Simulation summary

- crystalline Ru3Hf on amorphous HfO2: DFT (r2SCAN) (remark: a learned potential made the glass) work function of the separated electrode 4.103 eV, unrelaxed W_ad 3.081 J/m^2
- MgAu(100)/BaBr2(100) stack: r²SCAN+rVV10 minimum distance across the interface d_min 2.82 angstrom, potential step due to the interface dipole 0.19 eV
- LaScO3/KSb0.25Nb0.75O3 grown on LaScO3(001): a dielectric-dependent hybrid + spin-orbit coupling (remark: this method failed a lab check: barrier for electrons) barrier height for electrons going from the first layer to the second layer -3.204 eV
- 3C-SiC(110)/Hf interface: r²SCAN with HSE06 band edges (remark: this method failed its lab check) electron injection barrier 0.33 eV, hole injection barrier 1.89 eV [experimental value: Hf on SiC (6H): Schottky barrier for electrons 0.97 eV ((0001) face, n-type, Si-face, as-deposited contact)]
- I4/mmm La2BiO2(103) on P-3m1 Ta2C(0001): r²SCAN+rVV10 work per unit area to separate the interface into two free surfaces 2.39 J/m^2, minimum distance across the interface d_min 2.13 angstrom, Φ(film) − Φ(substrate) -1.52 eV
- ErPt3 on Ge(001): r²SCAN with HSE06 band edges (remark: this method failed its lab check; 4f levels left out) electron injection barrier 0.77 eV, hole injection barrier -0.12 eV
- NdZn(110)/PdTe2(0001) stack: r²SCAN+rVV10 work per unit area to separate the interface into two free surfaces 2.09 J/m^2, minimum distance across the interface d_min 2.69 angstrom, Φ(film) − Φ(substrate) -1.56 eV
- CdTe/Cd0.875Hg0.125Te grown on CdTe(001): HSE06 + spin-orbit coupling barrier height for electrons going from the first layer to the second layer -0.184 eV, barrier height for holes going from the first layer to the second layer -0.070 eV, computed band gap of the first layer 1.266 eV, computed band gap of the second layer 1.013 eV
- HoTe(100)/Ni2In3(01-11) stack: r²SCAN+rVV10 work per unit area to separate the interface into two free surfaces 1.26 J/m^2, minimum distance across the interface d_min 2.79 angstrom, Φ(film) − Φ(substrate) -1.03 eV
- C40-structured VSi2(0001)–Al3Sc(111) interface: r²SCAN+rVV10 reversible work per unit area to separate the interface into two free surfaces 2.83 J/m^2, metal–substrate work of adhesion W_a (not exceeding 2σ_metal) 2.83 J/m^2, contact angle (CA) 27 deg, equilibrium interface separation d_eq 2.14 angstrom
- Amm2 BaTiO3(100) on P42/mnm MnO2(100): r²SCAN+rVV10 with HSE06 band edges barrier height for holes going from the film to the substrate -0.66 eV, barrier height for electrons going from the substrate to the film 1.08 eV
- InGaAs2(110)/YPt3 interface: DFT (r2SCAN) interface energy 0.21 J/m^2
- Ca-terminated orthorhombic perovskite-structured CaSnO3(010)–CuAu(101) interface: r²SCAN+rVV10 (remark: this method failed a lab check: a work of adhesion's change between two substrates) reversible work per unit area to separate the interface into two free surfaces 0.93 J/m^2, metal–substrate work of adhesion W_a (not exceeding 2σ_metal) 0.93 J/m^2, contact angle (CA) 110 deg
- Ni2Ge on Ga2AsSb(001): DFT (r2SCAN) interface energy 0.75 J/m^2
- amorphous La0.6Ta0.4O1.9 on GaAs: r²SCAN with hybrid band edges (remark: a learned potential made the glass; this method failed its lab check) electron barrier height 2.02 eV, hole barrier height 2.621 eV
- CdS0.0625Se0.625Te0.3125/In0.125Ga0.875As0.125Sb0.875 on GaSb(110): HSE06 + spin-orbit coupling barrier height for holes going from the first layer to the second layer -1.017 eV, computed band gap of the first layer 1.140 eV, computed band gap of the second layer 0.393 eV